Computed values

Ni3Pd3Sn2 (space group Pmm2), 1/1 superlattice / TPSS / near-Fermi-level density of states (DOS, window half-width ≈ 0.4 eV): 0.720 states/eV per atom